Task: estimate the DFT (PBEsol) result for Ni₆Ga₄AlTl (space group I4/mmm).
Answer: lowest optical phonon at the zone centre (negative if imaginary) 50.41 cm⁻¹